With DFT-HSE06, we obtain for N on O's site next to Sc on Hf's site in HfO2 (space group Pca21) (charge +1, spin 1/2, on the O site with 3 Hf at a mean 2.10 Å, about C1 symmetry, nucleus: Hf with 6 O at 2.04 to 2.21 Å and 1 N at 2.19 Å, 2.19 Å from the atom with the most spin) (remark: the electron may be partly the host's own; the isotropic part lacks core polarization) a ¹⁷⁷Hf principal hyperfine coupling constant (smallest in magnitude) of -15.7 MHz, a ¹⁷⁷Hf A-tensor eigenvalue of intermediate magnitude of -15.8 MHz and a hafnium-177 hyperfine interaction tensor eigenvalue farthest from zero of -16.8 MHz.
With DFT-HSE06, we obtain for B on Si's site next to a vacancy of O in HfSiO4 (space group I41/amd) (charge +2, spin 1/2, about Cs symmetry, nucleus: Hf with 7 O at 2.08 to 2.25 Å, 2.25 Å from the atom with the most spin) (remark: the isotropic part lacks core polarization) a ¹⁷⁷Hf principal hyperfine coupling constant (smallest in magnitude) of -15.7 MHz, a ¹⁷⁷Hf A-tensor eigenvalue of intermediate magnitude of -15.7 MHz and a hafnium-177 hyperfine interaction tensor eigenvalue farthest from zero of -18.2 MHz.
Calculations on the Hf-Y pair (HfZr–YZr) in monoclinic ZrO2 (space group P21/c, No. 14) (charge +1, spin 1, about C1 symmetry, nucleus: Hf with 7 O at 2.04 to 2.26 Å, part of the defect, 3.83 Å from the atom with the most spin) with DFT-HSE06 (remark: the isotropic part lacks core polarization) yield a ¹⁷⁷Hf principal hyperfine coupling constant (smallest in magnitude) of 0.00 MHz, a ¹⁷⁷Hf A-tensor eigenvalue of intermediate magnitude of -0.05 MHz and a hafnium-177 hyperfine interaction tensor eigenvalue farthest from zero of 0.10 MHz.
With DFT-HSE06, we obtain for the Sr-Y pair (SrHf–YHf) in ordered Hf0.5Zr0.5O2 (space group Pc, No. 7) (polar orthorhombic phase, Hf and Zr in alternate (001) planes, charge 0, spin 1/2, about C1 symmetry, nucleus: Hf with 7 O at 1.96 to 2.25 Å, 3.14 Å from the atom with the most spin) (remark: a lower, rearranged state exists; the isotropic part lacks core polarization) a ¹⁷⁷Hf principal hyperfine coupling constant (smallest in magnitude) of -5.30 MHz, a ¹⁷⁷Hf A-tensor eigenvalue of intermediate magnitude of -5.37 MHz and a hafnium-177 hyperfine interaction tensor eigenvalue farthest from zero of -5.75 MHz.